DFT results

* Y₆Zn₅Al [Cmmm], (010) surface, t_film = 7.5 Å: optPBE-vdW work function φ 3.8 eV
* ScZrN₂ [R3̄m], (112̄0) surface, t_film = 11.2 Å: LDA work function φ 3.0 eV
* GaAlB₂P₄ [Cm], (010) surface, t_film = 5.2 Å: optB88-vdW work function φ 5.6 eV
* MoAlN₂ [P3m1], (112̄0) surface, t_film = 4.5 Å: PBEsol work function φ 3.5 eV
* Sc₂HfB₆ [P6/mmm], (101̄0) surface, t_film = 18.8 Å: PBEsol work function φ 3.7 eV
* Nb₅Ga₃, thin (101)-oriented layer, ca. 11 Å thick, outermost niobium exchanged for hafnium: PBEsol work function φ 3.9 eV
* BaLaAu₄, thin (112̄0)-oriented layer, thickness ≈ 7 Å, indices referred to the ordered cell, Ag substituted for the outermost Au: PBEsol work function φ 3.4 eV
* Hf₃SnSe₆Te₂, ultrathin sheet: r2SCAN (remark: doubtful) work function φ 5.6 eV
* Ir₂CoZn [I4̄m2], (100) surface, t_film = 5.5 Å: HSE06 work function φ 4.9 eV
* Sc₅Bi₄Te [I4/m], (110) surface, t_film = 13.2 Å: HSE06 work function φ 3.7 eV
* full-Heusler HfPd₂Sn, (110) surface, t_film = 9.2 Å: r2SCAN+SOC work function φ 4.3 eV
* CuGa2Te4 [I-42m], (101) surface, 5.2 Å film: HISS work function φ 5.9 eV